{"compound": "(0 1 0)-oriented Co2La2Mg surface", "space_group": "No. 12", "system": "11.4 Å thick", "method": "DFT (r2SCAN)", "work function [eV]": 3.3}
{"compound": "Hg2SiS4", "space_group": "I-4", "method": "DD-PBE0", "calculated widest gap near the Fermi level [eV]": 2.237, "calculated gap between filled and empty levels [eV]": 2.237}
{"compound": "LaY6SbO12", "space_group": "No. 148", "method": "TM", "hole mass (harmonic mean over directions) [m_e]": 1.863}
{"compound": "(0 0 1)-oriented HfCdF6 surface", "space_group": "No. 225", "system": "4.2 Å thick", "method": "hybrid DFT (HSE06)", "surface energy [J/m2]": 0.3}
{"compound": "(1 0 0)-oriented PtRh2 surface", "space_group": "No. 62", "system": "5.4 Å thick", "method": "DFT (r2SCAN)", "mean distance to the nearest neighbour [Å]": 2.595, "distance between the film's outermost nuclei [Å]": 3.824, "shortest distance between two atoms [Å]": 2.559}
{"compound": "PdNb2S6", "space_group": "C2/m", "method": "r²SCAN+D3(BJ)", "lattice constant a [Å]": 11.79, "lattice constant b [Å]": 3.271, "lattice constant c [Å]": 9.927, "density [g/cm³]": 4.657, "mean distance to the nearest neighbour [Å]": 2.397, "β of the conventional cell [°]": 115.5}
{"compound": "CdCrO6I", "space_group": "No. 149", "system": "neutral oxygen vacancy (VO), 27-site supercell", "method": "hybrid DFT (HSE06)", "remark": "not the ground state", "calculated widest gap near the Fermi level [eV]": 2.208, "calculated gap between filled and empty levels [eV]": 2.208, "net spin moment of the cell [μB]": 9, "largest spin moment on one atom [μB]": 2.535}
{"compound": "AuCu4", "space_group": "Immm", "system": "(010) surface, 7.1 Å film", "method": "BEEF-vdW", "work function [eV]": 4.7}